Calculated properties

Crystal, Space group, System, Method, Remark, E_step per unit length (extrapolated to L → ∞ from terrace widths L = 5.4–16.1 Å) [meV/Å]
Cu (copper), "Fm-3m, no. 225", "ledge along [1-10] on the (110)-oriented surface, not reconstructed, height of one monolayer", r2SCAN+rVV10 on rescaled PBEsol geometries, this method missed its lab check; not converged with the slab's thickness or the k-mesh, 6.9